{"formula": "Mg4Sn3", "sg": "Immm", "case": "+1.8% [100]/[010] shear strain", "xc": "HSE", "computed Eg [eV]": 0.00}